## LaIrSi3 (I4mm), neutral Ir-on-La antisite, 25-atom cell, from the pure elements
optB88-vdW results
remark: doubtful: it includes the strain energy of another functional's geometry
energy of formation: 4.30 eV

## Sn3H, sheet
DFT-PBE results
density of electronic states g(E) within roughly 0.2 eV on either side of the Fermi level: 0.027 states/eV per atom

## Al2SeS (R3m), sheet, 2 layers
PBE0@PBE results
computed Eg: 3.13 eV

## RuMo (R-3m), (11-20) face, 9.7 Å thick film
DFT-PBE results
vacuum work function: 4.20 eV

## AgAuO (Cmme), neutral oxygen vacancy, 24-atom supercell, elemental reference states
DFT-PBE results
remark: doubtful: it includes the strain energy of another functional's geometry
energy of formation: -0.08 eV

## BAlSb2 (R3m), zinc substitutional on boron, sublattice concentration 1/7
WC results
density of electronic states g(E) within roughly 0.4 eV on either side of the Fermi level: 0.125 states/eV per atom

## rhombohedral LaAlO3
PW91 results
remark: doubtful
hole effective mass (harmonic mean over directions): 1.648 m₀

## Ti3Cr2N5 (R-3m), carbon substitutional on nitrogen (next to 6 Ti), 20% C-doped
DFT (r2SCAN) results
remark: not the ground state
density of electronic states g(E) within roughly 0.4 eV on either side of the Fermi level: 0.246 states/eV per atom
near-EF spin polarization: -19.29 %
total spin magnetic moment of the cell: 5.137 Bohr magnetons
maximum site-projected spin moment: 2.346 Bohr magnetons

## K2PtCl6-type Rb2TiCl6, (111) face, 11.8 Å thick film
DFT-PBE results
E_surf: 0.06 J m-2

## C15 ZrV2 (Fd-3m), neutral Zr-on-V antisite, 24-atom cell, Zr-rich
DFT-PBE results
remark: doubtful: it includes the strain energy of another functional's geometry
energy of formation: 0.81 eV

## TiMoC (P3m1), (11-20) face, 7.5 Å thick film
DFT-PBE results
vacuum work function: 3.03 eV

## orthorhombic GeS, free-standing 2D crystal, 1 monolayer
rev-vdW-DF2 results
formation energy from the elements: -0.27 eV per atom